- niobium (Nb) (Im-3m, no. 229), interstitial hydrogen, 108-site supercell: r2SCAN (remark: not checked against measurements) energy by which it is favoured over off-centre substitutional H on the Nb site (bulk reservoir for any replaced atom) 2.48 eV